{"compound": "GaN", "system": "K-for-Ga substitution, charge +1, spin 3/2, about Cs symmetry, nucleus: K with 5 N at 2.36 to 3.20 Å, part of the defect, 2.36 Å from the atom with the most spin", "method": "r2SCAN on HSE06 geometries", "remark": "a state with opposed spins is lower; the ground state is unsure", "³⁹K nuclear quadrupole coupling constant (NQCC), eQV_zz/h [MHz]": -2.33, "spin density integrated over the atom's Voronoi cell [electrons]": 0.111}